Simulation summary

- Th2La2C3 (R-3m), compare: elements: DFT-PBEsol volume in PBEsol 22.35 Å³ per atom, formation energy in PBEsol -0.213 eV per atom
- perovskite AlTi3N, compare: structure: DFT-PBEsol volume in PBEsol 13.64 Å³ per atom, formation energy in PBEsol -1.035 eV per atom
- BiLa31 (Pm-3m), compare: elements: DFT-PBEsol volume in PBEsol 33.28 Å³ per atom, formation energy in PBEsol -0.056 eV per atom
- Ni2La2Ge (Immm), compare: mixture: DFT-PBEsol volume in PBEsol 19.46 Å³ per atom, formation energy in PBEsol -0.562 eV per atom